{"compound": "rhombohedral Bi2Te3", "space_group": "R-3m", "system": "La on Bi's site", "method": "DD-RSH-CAM", "remark": "this method missed its lab check", "only stable charge state [e]": 0.00}
{"compound": "InAlP₂", "space_group": "P-4m2", "system": "Sc(In)", "method": "r²SCAN with HSE06 band edges", "only stable charge state [e]": 0.00}
{"compound": "α-Bi₂Se₃", "system": "As(Bi)", "method": "r²SCAN+rVV10 with HSE06 band edges", "remark": "this method missed its lab check", "only stable charge state [e]": 0.00}
{"compound": "BiSbTe3", "space_group": "P2/m", "system": "Er on Bi's site, an ordered alloy", "method": "r²SCAN+rVV10 with HSE06 band edges", "remark": "this method missed its lab check", "only stable charge state [e]": 0.00}